DFT results

half-monolayer (2×1) phase of O in triply coordinated sites on W(110), surface W atom (bonded to O and 10 W, and to S of the adsorbate; 1.1 Å below the adsorbate-free surface's top heavy atom) beside reacted EtSH (split into C2H5S (on W) and H (on W)), 0.88 nm⁻² coverage; r2SCAN ΔSCF on r2SCAN+rVV10 geometries (remark: its lab check passed, but had no case like this; other products may be lower); W 4f7/2 core-level binding energy relative to E_F (calibrated against one experimental peak) 31.59 eV; W 4f7/2 binding energy shift relative to the substrate peak 0.20 eV; W 4f7/2 BE shift from the substrate line (initial-state part only) 0.32 eV; final-state contribution to the W 4f7/2 core-level shift relative to the substrate peak -0.12 eV